Calculated properties

Q: What does optB88-vdW//rev-vdW-DF2 give for the reaction AlHBr* → AlBr* + H* on Al/Sc-terminated Al3Sc(111) (remark: this method puts whole depositions too far uphill)?
A: The reaction energy (each species adsorbed separately) is -0.10 eV.

Task: estimate the optB88-vdW//r2SCAN+rVV10 result for the reaction [C6H4N3]* + HfCl4 → Cl* + [C6H4N3]HfCl3 at a full inhibitor layer of benzotriazole (bound by benzotriazole + OH* → C6H4N3* + H2O; 2.1 per nm²) on amorphous SiO2 with 4.1×10¹⁴ OH/cm² (1.45 nm² cell) (remark: not checked against measurements; one patch of a glass that a learned potential made; the slab has a lower form).
Answer: reaction energy (from the separated reactants to the adsorbed products) -0.18 eV and reaction energy (from the separated reactants to the separated products) 0.76 eV